First-principles data

Calculations on the band of the Si-O stretch of OH bonded to Si (mixed with the bend of OH bonded to Si; motion of the slab's own bonds; the lower in wavenumber of 2 such; 2 modes per cell) at the reacting site before the step B-O-H* + HfCl4 → B-O-HfCl3* + HCl (earlier: BCl3 binds at O-H and loses Cl as HCl, then H2O replaces the grafted group's Cl with OH, releasing HCl (twice)) on hydroxylated α-cristobalite SiO2(101) (single silanols, 4.9 OH/nm²) (in-plane cell area of 1.6 nm²) with r2SCAN+rVV10 (remark: such values missed their lab check in r2SCAN+rVV10) yield a harmonic vibrational frequency of the band's lowest mode of 899 cm⁻¹ and a max. harmonic freq. in the band of 907 cm⁻¹.